Computed values

[r2SCAN-D4//ωB97X-D3(BJ)] homolytic cleavage of the In–I bond in gaseous InI (remark: not checked against measurements): energy required to break the bond at T = 0 K = 3.26 eV
[ωB97M-V/SMD//B3LYP-D4] HF2⁻-mediated cleavage of the Si-O bond of Si(OH)2F-OH in water, 3 additional explicit H₂O, etchant at 1 mol L⁻¹, associative reaction path (remark: this method missed its lab check): ΔG of the reactant complex vs. separated reactants (25 °C) = 3.7 kJ mol⁻¹, Gibbs free energy of the first transition state (Si-F bond formation and H transfer) relative to the separated reactants at 25 °C = 29.3 kJ mol⁻¹, G_rel of the 1st intermediate (adduct, T = 25 °C, referenced to separated reactants) = 3.4 kJ mol⁻¹, G_rel of the 2nd TS (2 H transfers, T = 25 °C, zero at isolated reactants) = 25.9 kJ mol⁻¹, G(INT2, adduct) − G(separated reactants) at 25 °C = 18.4 kJ mol⁻¹, ΔG(separated reactants → Si-O cleavage TS3) at 25 °C = 24.4 kJ mol⁻¹
[transition-state theory on HSE06-D3(BJ)//r2SCAN+rVV10] a-Ta2O5 slab with 4.7 surface OH per nm², reaction MoCl5 → MoCl4* + Cl* at a full inhibitor layer of ethanol (bound by EtOH + OH* → C2H5O* + H2O; 4.7 per nm²), less one molecule per cell,, 1.27 nm² supercell, gas pressure 10 Pa (remark: not checked against measurements; from a constrained structure, not a true saddle; one patch of a glass that a learned potential made; other bonds change too; the product can fall back, so it assumes a further step that takes 1 s; the slab has a lower form; with estimated vibrations): base-10 logarithm of the per-site net rate in s⁻¹ at 250 °C, assuming no competing reactions = -10.8, base-10 logarithm of the per-site net rate in s⁻¹ at 400 °C, assuming no competing reactions = -11.3, base-10 logarithm of the per-site net rate in s⁻¹ at 550 °C, assuming no competing reactions = -11.6
[r2SCAN+rVV10] a shorted capacitor of polar (Pca21) HfO2 (001) between CoAl(110) electrodes, 8 cation planes thick, CsCl-type CoAl strained to fit the film, abrupt single-domain model, polarization counted from cubic fluorite, at the interface that the polarization points toward (remark: not checked against measurements; the electrode is strained by up to 7.3%; the film reconstructed here): 2D density of O(film)···Al(electrode) close contacts = 2.5 per nm², d_min(O_film–Al_electrode) = 1.92 Å, average length of interfacial contacts between O atoms of the film and Al atoms of the electrode = 1.93 Å, 2D density of O(film)···Co(electrode) close contacts = 5.1 per nm², d_min(O_film–Co_electrode) = 2.03 Å, average length of interfacial contacts between O atoms of the film and Co atoms of the electrode = 2.05 Å
[r2SCAN+rVV10] GaN(10-10), with one OH on each top Ga and one H on each top N, etch step *Ga + *OH + HCl(g) + H2O(g) → *Ga-Cl + H2O(g) + H2O(g) (HCl turning OH into H2O, with H2O as the proton's relay), 0.99 nm² cell: E_HOMO (slab, before reaction, vs. vacuum) = -6.52 eV, energy of the lowest unoccupied state of the initial slab, referenced to vacuum = -3.64 eV, dipole change Δμ per cell along the outward surface normal (TS minus starting surface) = 0.28 e Å
[RPBE//rev-vdW-DF2] AlH2(CH3) adsorbed on the Al/Ni-terminated NiAl(110) surface (remark: the same calculation in rev-vdW-DF2 missed its lab check on binding energies): harmonic ΔG_ads at 200 °C, 10 Pa = -0.27 eV, harmonic ΔG_ads at 300 °C, 10 Pa = 0.00 eV, harmonic ΔG_ads at 400 °C, 10 Pa = 0.26 eV
[r2SCAN+rVV10] bilayer of α-In2Se3-type In2S3 (fourfold side down) on α-In2Se3-type In2S3 (fourfold side up) midway between AcBbA BcCaB and AcBbA CaAbC stacking, planes listed from the bottom, A/B/C for anions, vertical displacement field given as D/ε0, positive values point upward, atomic coordinates frozen (remark: not checked against measurements): energy relative to AcBbA BcCaB stacking at -2 V/nm = 19.88 meV per unit cell, energy relative to AcBbA BcCaB stacking at -1 V/nm = 20.06 meV per unit cell, energy relative to AcBbA BcCaB stacking at -0.4 V/nm = 20.15 meV per unit cell, energy relative to AcBbA BcCaB stacking at 0 V/nm = 20.21 meV per unit cell, energy relative to AcBbA BcCaB stacking at 0.4 V/nm = 20.26 meV per unit cell, energy relative to AcBbA BcCaB stacking at 1 V/nm = 20.34 meV per unit cell
[r2SCAN ΔSCF] a-InGaO (In:Ga = 3:1), In atom (with a share of the trapped electrons; neighbours O at 2.11, 2.12 and 2.13 Å; nearest metal Ga at 2.59 Å; 3.33 Å from the defect) at interstitial H (charge -1; as a hydroxyl; nearest metals Ga at 2.5 Å, In at 2.6 Å, In at 2.9 Å, Ga at 3.0 Å and In at 3.1 Å) (remark: not checked against measurements; a learned potential made the glass; metals trap two of the electrons, and in HSE06 such forms are almost never as stable as charge +1; without the cell's charged background, about 0.2 eV higher per unit of positive charge): ΔEB(In 3d) with respect to the pristine-film In average = -0.29 eV